Calculated properties

Task: estimate the ωB97M-V//r2SCAN+rVV10 result for a full inhibitor layer of FC6H4NH2 (bound by FC6H4NH2 → C6H5NF* + H*, opening a bond of the surface) on methylated amorphous SiO2 as a model for SiOCH, with 2.8 Si–CH3 nm⁻² and 1.4 OH nm⁻² (in-plane cell area 1.45 nm², areal density of 3.4 molecules/nm²) (remark: r2SCAN+rVV10 missed its lab check on layers' densities and losses; one patch of a glass that a learned potential made; the slab may have a lower form; this layer may not form).
Answer: mean ΔE_rxn per molecule -0.56 eV and reaction energy of putting back the most weakly held molecule -0.42 eV